DFT results

Within r2SCAN+rVV10, the band of the bend of OH bonded to Hf and Si (mixed with the Si-O stretch of OH bonded to Si; bend of OH bonded to Si; the higher in wavenumber of 2 such; 2 modes per cell) at the reacting site before the step Hf-O-H* + TiCl4 → Hf-O-TiCl3* + HCl (earlier: HfCl4 binds at O-H and loses Cl as HCl, then H2O replaces the grafted group's Cl with OH, releasing HCl (three times)) on α-cristobalite SiO2(101) slab bearing 4.9 single silanols (≡Si-OH) per square nanometer of surface (1.6 nm² cell) is found to have a weight of the assigned motion in the band of 34 %.